We ran PBEsol on Bi2NiRuTi2 (I-42d) ((001) biaxial strain, ε = +0.8%) and found that its mean electron effective mass is 0.93 electron masses. When Sc2CrCo3 (R-3m) is calculated with PBEsol+SOC, the density of states within about 0.2 eV of the Fermi level is 0.829 states/eV per atom. When CdB2O4 (I4/m) (-2.4% uniaxial strain along [001]) is calculated with DD-RSH-CAM, the calculated smallest direct gap is 7.088 eV. We ran EV93 on Ba2BrSb (R-3m) (in the Ba2BiBr lattice) and found that its calculated smallest direct gap is 1.520 eV. When CoNbRu3Ta3 (Amm2) is calculated with PBEsol+DMFT, the largest lasting moment of a d shell in the paramagnet is 0.294 μB, the largest instantaneous moment of a d shell is 1.734 μB and the mass enhancement of the quasiparticles is 1.200. We ran r²SCAN on Al2BaNbO6 (I-42m) (pressurized to 6 GPa) and found that its change in volume is -2.867 %. We ran rSCAN on Al3As2Ga5Sb6 (Cm) (remark: doubtful: it includes the strain energy of another functional's geometry) and found that its formation energy is -0.3 eV per atom. We ran PET-OMat-S (machine-learned potential) on Co3MoSi4 (R3) and found that its lowest optical phonon at the zone centre (negative if imaginary) is 149.3 cm⁻¹. We ran HSE06 on Au3In2Ni2Pd2 (P1) (ordered, space group P1) (remark: doubtful: it includes the strain energy of another functional's geometry) and found that its energy relative to the Cm order is -13.99 meV/atom. When Sn2Si5C4Ge3 (R3m) (at 1.5 GPa) is calculated with r2SCAN+rVV10, the volume is 16 Å³ per atom. When BPt4U (P6/mmm) (biaxially strained by +1.5% in the (11-20) plane, cell otherwise fixed) is calculated with LDA, the net magnetic moment is 0.3 μB per atom. We ran r²SCAN on CoNiRhRu (Cmm2) (remark: doubtful) and found that its volume is 13 Å³ per atom. We ran LDA on S2Se2SnZr (P-4) (remark: doubtful) and found that its hole mass (harmonic mean over directions) is 1.385 m_e. We ran WC on PSSe2Y4 (P2/m) and found that its volume is 22 Å³ per atom. When Cu2Nb (P6/mmm) is calculated with TPSS, the formation energy is 0.0 eV per atom. We ran optB88-vdW on NbS8SnTi2 (P2/m) and found that its calculated band gap is 0.0 eV. We ran r²SCAN on Cu3Ga8Ir (Pm-3m) and found that its density is 8.062 g/cm³, its mean distance to the nearest neighbour is 2.498 Å, its lattice constant a is 5.786 Å and its mean distance from the Ga site to its 4 nearest neighbours is 2.506 Å. We ran r2SCAN-L on Ga2B3NP4 (R3m) and found that its density of states within about 0.2 eV of the Fermi level is 0.049 states/eV per atom. When Ag2AuSn4 (C2/m) ((001) biaxial strain, ε = +1.5%) is calculated with r²SCAN, the volume is 24 Å³ per atom. We ran HSE06 on CaAl2ZrO6 (R3) and found that its calculated smallest direct gap is 6.257 eV. When Al3AuIn2Se8 (P-4) (in the AgAl3In2Se8 lattice) is calculated with mBJ, the mean electron effective mass is 0.25 electron masses. When AgAu2Ba4Bi (R-3m) is calculated with r²SCAN, the volume is 36 Å³ per atom. We ran r²SCAN on Ag2AuSn (P3m1) (in the Ag2CuSn lattice) and found that its calculated band gap is 0.0 eV. When CrMoN4V2 (P-3m1) ((0001) biaxial strain, ε = +2%) is calculated with PBEsol+DMFT, the largest lasting moment of a d shell in the paramagnet is 0.873 μB, the largest instantaneous moment of a d shell is 2.067 μB and the mass enhancement of the quasiparticles is 1.671. We ran PBEsol+SOC on Lu2NiO4 (Fmmm) and found that its net magnetic moment is 0.0 μB per atom. We ran EAM (force field) on Co4CuNiPt4 (Cm) (pressurized to 4.5 GPa) and found that its volume is 12 Å³ per atom. When AsCa2MgN (P4/mmm) is calculated with HSE06, the elastic constant C44 is 67.35 GPa, the Poisson's ratio (Hill average) is 0.170, the longitudinal speed of sound in a polycrystal is 6.813 km/s, the transverse speed of sound in a polycrystal is 4.296 km/s and the elastic Debye temperature is 526.0 K. We ran MACE-MPA-0 (machine-learned potential) on Pt6InAl (P4/mmm) and found that its formation energy is -0.5 eV per atom. When SiMnSe4 (C2/m) is calculated with HSE12s, the calculated band gap is 0.0 eV. We ran PET-OMat-S (machine-learned potential) on MnOY3 (P4/mbm) and found that its volume is 22 Å³ per atom. We ran BEEF-vdW on Ag2Ga2La (I4/mmm) and found that its formation energy is -0.4 eV per atom. When KO8P3 (C2/m) is calculated with r²SCAN, the volume is 12 Å³ per atom.